formula & system & functional & remark & result \\
\hline
gaseous SiEt(NMe2)3 & name: tris(dimethylamino)(ethyl)silane & binary-encounter-Bethe (BEB) theory on G0W0 levels//ωB97X-D3(BJ) & not checked against measurements & total electron-impact ionization cross section Q$_{ion}$(50 eV) 34.0 Å²; total electron-impact ionization cross section Q$_{ion}$(70 eV) 35.8 Å²; total electron-impact ionization cross section Q$_{ion}$(100 eV) 34.6 Å²; total electron-impact ionization cross section Q$_{ion}$(200 eV) 27.2 Å²; total electron-impact ionization cross section Q$_{ion}$(500 eV) 15.8 Å²; total electron-impact ionization cross section Q$_{ion}$(1000 eV) 9.53 Å² \\
amorphous In-Ga oxide (In:Ga = 1:2) & Ga atom (bonded to 5 O; 3.73 Å from the defect) at interstitial H (charge -1; as a hydroxyl; nearest metals Ga at 2.3 Å, In at 2.5 Å, In at 2.5 Å, In at 2.8 Å and Ga at 3.1 Å) & DFT (r2SCAN) & not checked against measurements; a learned potential made the glass; metals trap two of the electrons, and in HSE06 such forms are almost never as stable as charge +1; includes a lasting rearrangement of the glass; without the cell's charged background, about 0.2 eV higher per unit of positive charge; with the core hole its sign may differ & initial-state chemical shift of the Ga 1s binding energy from its mean in the defect-free film -0.13 eV; initial-state ΔBE(Ga 1s) vs. the same atom without the defect 0.07 eV \\
4H-SiC & boron atom occupying a silicon lattice site paired with a magnesium atom occupying a silicon lattice site, Si_k–Si_k site pair, M(q = -2) = 1 μ_B, M(q = -3) = 0 μ_B, with the q = -3 state metastable & DD-r2SCAN & the pair isn't bound at some charges & ε(-3/-2) − E$_v$ 2.30 eV; E$_c$ − ε(-3/-2) 1.20 eV \\
the gas-phase protolysis Al(N(CH3)2)3 + HBr → Al(N(CH3)2)2Br + HN(CH3)2 & - & PW6B95-D3(BJ)//ωB97X-D3(BJ) & - & enthalpy of reaction at 298 K -81.6 kJ/mol \\